First-principles data

Within RPBE//r2SCAN+rVV10, the reaction O(g) → O(surface) on initially bare 4H-SiC(11$\bar{2}$0) after adsorption of 14.9 O per nm² (1.07 nm² cell) (remark: r2SCAN+rVV10 missed its lab check on metals; a lower structure may exist; a rebuilt layer, which a real surface needn't reach) is found to have a mean reaction energy (from zero up to this coverage) of -6.28 eV.